Computed values

Crystal; Symmetry; Case; Method; Result
Cs3Lu2Cl9; R-3c; T/K = 300; r2SCAN+rVV10; "lattice contribution to the thermal conductivity 0.45 W/(m K); lattice thermal conductivity without isotope scattering 0.46 W/(m K); lattice thermal conductivity at a grain size of 100 nm 0.40 W/(m K); phonon thermal diffusivity 0.35 mm²/s; volumetric heat capacity at constant volume 1.30 MJ/(m³ K); anharmonic phonon line width in % of frequency (heat-capacity-weighted average) 5.6"
LBO (lithium triborate); Pna21; T/K = 300; DFT-r2SCAN; "Λ_median of heat-carrying phonons 30 nm; v_median of heat-carrying phonons 3.9 km s⁻¹; median lifetime of the phonons responsible for heat conduction 6.8 ps"